crystal	symmetry	system	theory	remark	result	experimental value
LaGaIn2O6	R-3	-	SevenNet-l3i5 (machine-learned potential)	without LO-TO splitting	highest phonon wavenumber at q = 0 (without LO–TO splitting) 563 cm⁻¹	-
zirconium ruthenium tantalum nitride (ZrRu2TaN4)	P2/m	-	PBEsol	-	min. optical phonon freq. at Γ (imag. as negative) -112.9 cm⁻¹	-
Nb3Rh intermetallic	Pm-3n	-	MS-PBEl	-	enthalpy of formation -0.32 eV atom⁻¹	-
magnesium scandium iridium silicide (MgScIrSi)	F-43m	-	MS0	-	enthalpy of formation -0.48 eV atom⁻¹	-
Lu3H3I2ClBr3	Cm	-	HISS+SOC	-	calculated E_g^dir 4.921 eV	-
Rb4HI3	Pm-3m	-	r2SCAN	doubtful	directionally averaged hole effective mass (harmonic mean) 6.270 m0	-
KRb2ScCl6	R-3	-	HSE06	-	ρ 2.420 g cm⁻³; average nearest-neighbor distance 2.722 Å; unit cell dimension a 7.822 Å; c-axis length 18.18 Å; average bond length from K to its 6 closest atoms 3.082 Å; average bond length from Rb to its 6 closest atoms 3.426 Å	-
LuTaSe4	P2/c	-3% uniaxial strain along [010]	PBEsol	-	average volume per atom 23.4 Å³/atom	-
CaPbO2S	P4mm	-	MACE-MPA-0 (machine-learned potential)	-	bulk modulus K 54 GPa	-
Na2HPS4	Cm	-	PBEsol	-	m_e* 1.00 m0	-
In5PAs2Sb2	Imm2	shear strain of +3.6% between the [100] and [001] directions	r2SCAN	-	strain-induced change in total energy 4.250 meV/atom; stress in shear 1.250 GPa	-
nickel indium antimonide (Ni2In2Sb)	P-3m1	-	LDA	-	N(E) within ~0.2 eV of E_F 0.560 states/eV per atom	-
AuGeAs2	C2/m	(100) biaxial strain, ε = +1%	HSE06	-	N(E) within ~0.2 eV of E_F 0.250 states/eV per atom; mean Fermi velocity ⟨v_F⟩ 10.28 10⁵ m/s; strain-induced change in total energy 1.841 meV/atom; mean in-plane normal stress in the tension-positive convention 1.500 GPa	-
SnCdBeSiP4	I-4	-	r²SCAN+D3(BJ)	-	average high-frequency dielectric constant 9.780; static refractive index n(0) averaged over directions 3.127	-
beta-lead dioxide	-	ε_[100] = +0.75%, uniaxial	r2SCAN	-	c-axis length 3.400 Å; ρ 9.373 g cm⁻³; average nearest-neighbor distance 2.170 Å; smallest first-neighbour distance of oxygen 2.170 Å; d_max from O to its first coordination shell 2.178 Å; mean strain normal to the load axis -0.296 %	unstrained PbO2 (P42/mnm): density 9.4 g/cm³ (298 K); unstrained PbO2 (rutile, P42/mnm): a = 4.93, c = 3.37 Å
GaAl2BP4	Pmm2	at 1.5 GPa	HSE06	-	average volume per atom 17.7 Å³/atom	-
Ag3TaSe2Te2	Cmm2	-	PBEsol	-	bulk modulus K 25 GPa	-
silver scandium oxide (AgScO2)	R-3m	-	PET-OMat-S (machine-learned potential)	without LO-TO splitting	highest phonon wavenumber at q = 0 (without LO–TO splitting) 536 cm⁻¹	-
NaBaAs	P63/mmc	-	LDA	doubtful: it includes the strain energy of another functional's geometry	enthalpy of formation -0.88 eV atom⁻¹	-
scandium indium nitride (ScInN2)	R-3m	under an applied pressure of 15 GPa	PBEsol	-	calculated VBM–CBM gap 1.84 eV	-
Ta2W3Ti4 intermetallic	P-3m1	-	MACE-MPA-0 (machine-learned potential)	-	bulk modulus K 149 GPa	-
GaAl2BN4	Pm	-	LDA	doubtful	directionally averaged hole effective mass (harmonic mean) 0.803 m0	-
TiPt2In	P4/mmm	-	HSE06	-	enthalpy of formation -0.83 eV atom⁻¹	-
cadmium zinc sulfide (Cd2ZnS3)	Imm2	-	PET-OMAD-S (machine-learned potential)	-	enthalpy of formation -0.69 eV atom⁻¹	-
zirconium nickel copper silicide (ZrNiCuSi2)	I-4m2	ε_[100] = +2.4%, uniaxial	HISS	-	N(E) within ~0.2 eV of E_F 0.189 states/eV per atom; strain-induced change in total energy 5.196 meV/atom; longitudinal stress in uniaxial tension (+) or compression (−) 5.210 GPa	-
Rb4HCl2Br	P2/m	ε_[100] = +0.5%, uniaxial	GW (G₀W₀@HSE06)	-	calculated VBM–CBM gap 6.31 eV	-
V2Mo3	R-3m	-	PET-OMat-S (machine-learned potential)	-	bulk modulus K 226 GPa	-
zirconium cobalt silicide (ZrCoSi2)	R-3m	-	MS2	-	calculated VBM–CBM gap 0.00 eV	-
WTaGeSi3	P4mm	(100) biaxial strain, ε = -1.6%	PBEsol	-	N(E) within ~0.2 eV of E_F 0.233 states/eV per atom; strain-induced change in total energy 8.931 meV/atom; mean in-plane normal stress in the tension-positive convention -6.654 GPa	-
B5N4Sb	Imm2	-	r2SCAN	without LO-TO splitting	highest phonon wavenumber at q = 0 (without LO–TO splitting) 1070 cm⁻¹	-
LuSr2AsO6	C2/m	-	r2SCAN	-	mean distance d_avg of the 6 nearest atoms from the As site 1.841 Å	-
Mo2Zr2C3Si	Imm2	-	BEEF-vdW	-	N(E) within ~0.2 eV of E_F 0.551 states/eV per atom	-